ZrGeSi (No. 63), interstitial H atom (H_i) by r²SCAN -> E_bind (single H interstitial) -1.01 eV, partial atomic volume of a single added H atom 3.4 Å³, change in total magnetic moment of the cell on adding one H atom 0.00 μB
LuMg2 (No. 139), interstitial H atom (H_i) by r²SCAN -> E_bind (single H interstitial) 0.49 eV, partial atomic volume of a single added H atom -2.0 Å³, change in total magnetic moment of the cell on adding one H atom 0.00 μB
SmIrSi3 (No. 107), interstitial H atom (H_i) by r²SCAN (remark: 4f moments left out) -> E_bind (single H interstitial) -0.62 eV, partial atomic volume of a single added H atom 4.3 Å³, change in total magnetic moment of the cell on adding one H atom 0.00 μB
YScNi (No. 62), interstitial H atom (H_i) by r²SCAN -> E_bind (single H interstitial) 0.90 eV, partial atomic volume of a single added H atom 2.0 Å³, change in total magnetic moment of the cell on adding one H atom 0.00 μB
CuAlTe2 (Pna21), interstitial H by r²SCAN -> E_bind (single H interstitial) -1.13 eV, partial atomic volume of a single added H atom -2.4 Å³, change in total magnetic moment of the cell on adding one H atom 0.00 μB
CaNi4Ga2 (No. 136), interstitial H atom (H_i) by r²SCAN -> E_bind (single H interstitial) 0.32 eV, partial atomic volume of a single added H atom 1.8 Å³, change in total magnetic moment of the cell on adding one H atom 0.00 μB
Sc3PtGa3Ge2 (P-62m), interstitial H by r²SCAN -> E_bind (single H interstitial) -0.61 eV, partial atomic volume of a single added H atom 3.9 Å³, change in total magnetic moment of the cell on adding one H atom 0.00 μB
NbSiAs (P4/nmm), interstitial H by r²SCAN -> E_bind (single H interstitial) -1.27 eV, partial atomic volume of a single added H atom 3.3 Å³, change in total magnetic moment of the cell on adding one H atom 0.00 μB
HoIrPtSi2 (P4/nmm), interstitial H by r²SCAN (remark: 4f moments left out) -> E_bind (single H interstitial) -0.49 eV, partial atomic volume of a single added H atom 1.9 Å³, change in total magnetic moment of the cell on adding one H atom 0.00 μB
Dy5Pd2Cd (No. 140), interstitial H atom (H_i) by r²SCAN (remark: 4f moments left out) -> E_bind (single H interstitial) 1.22 eV, partial atomic volume of a single added H atom -0.2 Å³, change in total magnetic moment of the cell on adding one H atom -1 μB
CaMgPd (No. 62), interstitial H atom (H_i) by r²SCAN -> E_bind (single H interstitial) 0.16 eV, partial atomic volume of a single added H atom 2.1 Å³, change in total magnetic moment of the cell on adding one H atom 0.00 μB
ScMg2Al20 (Amm2), interstitial H by r²SCAN -> E_bind (single H interstitial) -0.22 eV, partial atomic volume of a single added H atom 1.5 Å³, change in total magnetic moment of the cell on adding one H atom 0.00 μB
CaDy4Pd2Bi (No. 140), interstitial H atom (H_i) by r²SCAN (remark: 4f moments left out) -> E_bind (single H interstitial) 1.10 eV, partial atomic volume of a single added H atom 0.9 Å³, change in total magnetic moment of the cell on adding one H atom 0.00 μB
AcIr4B4 (No. 2), interstitial H atom (H_i) by r²SCAN -> E_bind (single H interstitial) -0.43 eV, partial atomic volume of a single added H atom 2.0 Å³, change in total magnetic moment of the cell on adding one H atom 0.00 μB
LuY2Pt (No. 14), interstitial H atom (H_i) by r²SCAN -> E_bind (single H interstitial) 1.01 eV, partial atomic volume of a single added H atom 2.2 Å³, change in total magnetic moment of the cell on adding one H atom -0.78 μB
DyCoGa5 (P4/mmm), interstitial H by r²SCAN (remark: 4f moments left out) -> E_bind (single H interstitial) -0.63 eV, partial atomic volume of a single added H atom 4.6 Å³, change in total magnetic moment of the cell on adding one H atom 0.00 μB
AcPdCu4 (No. 65), interstitial H atom (H_i) by r²SCAN -> E_bind (single H interstitial) -0.05 eV, partial atomic volume of a single added H atom 2.8 Å³, change in total magnetic moment of the cell on adding one H atom 0.00 μB
ScNi2Si2 (I4/mmm), interstitial H by r²SCAN -> E_bind (single H interstitial) -0.43 eV, partial atomic volume of a single added H atom 1.9 Å³, change in total magnetic moment of the cell on adding one H atom 0.00 μB
RuOs3B4 (No. 187), interstitial H atom (H_i) by r²SCAN -> E_bind (single H interstitial) -1.17 eV, partial atomic volume of a single added H atom 3.0 Å³, change in total magnetic moment of the cell on adding one H atom 0.00 μB
Ca3Pd2 (R-3), interstitial H by r²SCAN -> E_bind (single H interstitial) 0.67 eV, partial atomic volume of a single added H atom -7.8 Å³, change in total magnetic moment of the cell on adding one H atom 0.00 μB
HfTa4C5 (I4/m), interstitial H by r²SCAN -> E_bind (single H interstitial) -1.88 eV, partial atomic volume of a single added H atom 3.7 Å³, change in total magnetic moment of the cell on adding one H atom 0.00 μB
GdPdZn (No. 189), interstitial H atom (H_i) by r²SCAN -> E_bind (single H interstitial) 0.23 eV, partial atomic volume of a single added H atom 4.2 Å³, change in total magnetic moment of the cell on adding one H atom 29.98 μB
Mg3Zr (No. 217), interstitial H atom (H_i) by r²SCAN -> E_bind (single H interstitial) 0.64 eV, partial atomic volume of a single added H atom 2.5 Å³, change in total magnetic moment of the cell on adding one H atom 0.00 μB
Co2HfGa (No. 225), interstitial H atom (H_i) by r²SCAN -> E_bind (single H interstitial) -0.45 eV, partial atomic volume of a single added H atom 3.6 Å³, change in total magnetic moment of the cell on adding one H atom 0.03 μB